DFT results

compound, system, method, remark, result
SiO₂(101) surface (α-cristobalite) bearing 4.9 OH/nm² as single silanols, "reaction O-H* + O-WF5* → (O)2WF4* + HF (later ligand exchange; following O-H* + WF6 → O-WF5* + HF; the grafted W is bonded to one O of the surface), 1.63 nm² cell", RPBE//r²SCAN+rVV10, not checked against measurements, "ΔE to the non-interacting products (reaction energy) 0.68 eV; energy of reaction to the separated products, best of the sites examined 0.60 eV; energy of reaction to the adsorbed products (desorption not included) 1.47 eV; E_des of the gaseous product -0.79 eV"
Ni on Si's site near the interface of pseudomorphic Si0.75Ge0.25 on Si(001), "2.1 Å into the Si0.75Ge0.25 from interface 1, at a site bonded to 4 Si", HSE06, one site in one model; one charge is only metastable, Fermi level position above the Si₀.₇₅Ge₀.₂₅ VBM where the stable charge state changes between +1 and 0 -0.18 eV; conduction band minimum of Si₀.₇₅Ge₀.₂₅ minus the (+1/0) charge transition level 1.10 eV; thermodynamic transition level ε(+1/0) relative to the Si valence band maximum 0.08 eV; energy from the +1/0 defect level up to the conduction band minimum of silicon 1.05 eV